DFT results

## isolated Pd adatom at the B-type step (triangular microfacet) on Hf(0001)
transition-state theory on PBEsol results
remark: the same calculation in r2SCAN+rVV10 missed its lab check on barriers
rate constant k(25 °C) per path for descent of the step by hopping: 8.4e-12 s⁻¹
rate constant k(100 °C) per path for descent of the step by hopping: 4.4e-07 s⁻¹
rate constant k(250 °C) per path for descent of the step by hopping: 0.11 s⁻¹
rate constant k(400 °C) per path for descent of the step by hopping: 100 s⁻¹

## single tin adatom at an A-type step, with its square microfacet, on Os(0001)
transition-state theory on PBEsol with r2SCAN+rVV10's prefactor results
remark: the same calculation in r2SCAN+rVV10 missed its lab check on barriers
rate constant k(25 °C) per path for descent of the step by hopping: 4.3e+10 s⁻¹

## a single Mo adatom at a close-packed step of Ag(100)
transition-state theory on RPBE with r2SCAN+rVV10's prefactor results
remark: the same calculation in r2SCAN+rVV10 missed its lab check on barriers; the adatom is metastable, as it's lower once it enters or rearranges the surface
rate constant k(25 °C) per path for descent of the step by hopping: 140 s⁻¹
rate constant k(100 °C) per path for descent of the step by hopping: 17000 s⁻¹
rate constant k(250 °C) per path for descent of the step by hopping: 3.9e+06 s⁻¹
rate constant k(400 °C) per path for descent of the step by hopping: 8e+07 s⁻¹

## a single Ag adatom at an A step (with a square microfacet) of Ni(111)
transition-state theory on r2SCAN+rVV10 with RPBE's prefactor results
remark: this method missed its lab check on barriers
rate constant k(25 °C) per path for descent of the step by hopping: 22000 s⁻¹
rate constant k(100 °C) per path for descent of the step by hopping: 780000 s⁻¹
rate constant k(250 °C) per path for descent of the step by hopping: 4.5e+07 s⁻¹
rate constant k(400 °C) per path for descent of the step by hopping: 4.3e+08 s⁻¹

## single nickel adatom at an A-type step, with its square microfacet, on Au(111)
transition-state theory on PBEsol with r2SCAN+rVV10's prefactor results
remark: the same calculation in r2SCAN+rVV10 missed its lab check on barriers
rate constant k(25 °C) per path for descent of the step by hopping: 110 s⁻¹
rate constant k(100 °C) per path for descent of the step by hopping: 14000 s⁻¹
rate constant k(250 °C) per path for descent of the step by hopping: 3.6e+06 s⁻¹
rate constant k(400 °C) per path for descent of the step by hopping: 7.6e+07 s⁻¹

## isolated In adatom at the B-type step (triangular microfacet) on Pt(111)
transition-state theory on r2SCAN+rVV10 with PBEsol's prefactor results
remark: this method missed its lab check on barriers; the slab's magnetism may be an artefact
rate constant k(25 °C) per path for descent of the step by hopping: 4.6e+07 s⁻¹
rate constant k(100 °C) per path for descent of the step by hopping: 3.5e+08 s⁻¹
rate constant k(250 °C) per path for descent of the step by hopping: 3.5e+09 s⁻¹
rate constant k(400 °C) per path for descent of the step by hopping: 1.3e+10 s⁻¹

## single niobium adatom at an A-type step, with its square microfacet, on Pd(111)
transition-state theory on PBEsol results
remark: the same calculation in r2SCAN+rVV10 missed its lab check on barriers; the adatom is metastable, as it's lower once it enters or rearranges the surface
rate constant k(25 °C) per path for descent of the step by hopping: 1.4e-15 s⁻¹
rate constant k(100 °C) per path for descent of the step by hopping: 4.3e-10 s⁻¹
rate constant k(250 °C) per path for descent of the step by hopping: 0.00075 s⁻¹
rate constant k(400 °C) per path for descent of the step by hopping: 2.2 s⁻¹

## a single Re adatom at a B step (with a triangular microfacet) of Re(0001)
transition-state theory on RPBE with r2SCAN+rVV10's prefactor results
remark: the same calculation in r2SCAN+rVV10 missed its lab check on barriers
rate constant k(25 °C) per path for descent of the step by hopping: 4.5e-09 s⁻¹
rate constant k(100 °C) per path for descent of the step by hopping: 7e-05 s⁻¹
rate constant k(250 °C) per path for descent of the step by hopping: 4.2 s⁻¹
rate constant k(400 °C) per path for descent of the step by hopping: 1800 s⁻¹